Simulation summary

detailed balance with unit sticking on optB88-vdW//rev-vdW-DF2 gives Al(CH3)2Cp adsorbed on Al/Cu-terminated θ-CuAl2(101) (remark: the same calculation in rev-vdW-DF2 missed its lab check on binding energies) a common logarithm of the desorption rate coefficient k$_{des}$ in s⁻¹ at 200 °C of 4.5, a common logarithm of the desorption rate coefficient k$_{des}$ in s⁻¹ at 300 °C of 6.8 and a common logarithm of the desorption rate coefficient k$_{des}$ in s⁻¹ at 400 °C of 8.3. r²SCAN gives an O atom (bonded to 3 In; 3.40 Å from the defect) at an O vacancy holding two H (charge 0; as two H on metals; the missing O was bonded to 2 In and 1 Zn; nearest metals Zn at 2.0 Å, In at 2.2 Å, In at 2.5 Å, Zn at 2.7 Å and In at 3.5 Å) in amorphous indium-zinc oxide (5:1 In:Zn) (remark: such values missed their lab check; a learned potential made the glass; includes a lasting rearrangement of the glass) a C_Q(¹⁷O) of -3.65 MHz and a η$_{Q}$ of 0.83. DD-r2SCAN gives the N$_\text{S}$ defect in sphalerite (zinc sulfide) (total magnetic moment 1 μB for q = +2 and 0 μB for q = +1) (remark: it has rearranged away from the named sites; such values missed their lab check) a vertical luminescence energy for conduction-band electron capture, initial defect charge +2 of 2.54 eV and a vertical photoionization energy for hole emission from charge state +2 of 1.40 eV. r2SCAN+rVV10 gives SiMe2Cl2 adsorbed on bare monoclinic HfO2(-111) (coverage 0.76 per nm², reacted: split into SiC2H6Cl (on Hf and O) and Cl (on Hf), 1 Si-Cl bond opened) (remark: not checked against measurements; other products may be lower) an adsorption energy with surface reaction, referenced to the gas-phase molecule (exothermic negative) of -2.85 eV.